{"compound": "lone Al adatom at a square-microfaceted A step on Cu(111)", "method": "transition-state theory on r2SCAN+rVV10", "remark": "this method missed its lab check on barriers", "hopping rate per path for step descent at 25 °C [s⁻¹]": 41000, "hopping rate per path for step descent at 100 °C [s⁻¹]": 1.6e+06, "hopping rate per path for step descent at 250 °C [s⁻¹]": 1.1e+08, "hopping rate per path for step descent at 400 °C [s⁻¹]": 1.1e+09}